DFT results

Calculations on a freestanding ZrO₂ membrane with (101) faces and 6 cation layers, derived from the tetragonal P42/nmc polymorph (indexed to 3.6 Å × 3.6 Å × 5.2 Å, uncovered surfaces, 1 Hf for Zr per 45 Å² of cell area, dopants in the subsurface cation layer) with one-shot HSE06 on r²SCAN+rVV10 orbitals and geometries (remark: not checked against measurements; the k-mesh can miss a band edge) yield an E_vac − E_VBM at the surface closest to the dopants of 7.89 eV, an IP (far surface) of 7.88 eV, an electron affinity Eea of the film face nearer the dopant atoms of 2.43 eV, an electron affinity (EA) at the face farther from the dopants of 2.42 eV and a theoretical electronic band gap (counting any surface states) of 5.46 eV.